{"compound": "Gd1 In1 Ni4", "space_group": "#216", "method": "PBEsol+DMFT", "largest lasting magnetic moment of any d shell in the paramagnetic regime [Bohr magnetons]": 0.090, "instantaneous d-shell moment (maximum over sites) [Bohr magnetons]": 1.014, "mass enhancement factor": 1.491}
{"compound": "(11-20) Cu1 Ge1 Sr1 surface", "space_group": "#187", "system": "10.4 Å thick film", "method": "PET-MAD-S 1.6 (machine-learned potential)", "E_surf [J/m²]": 0.96}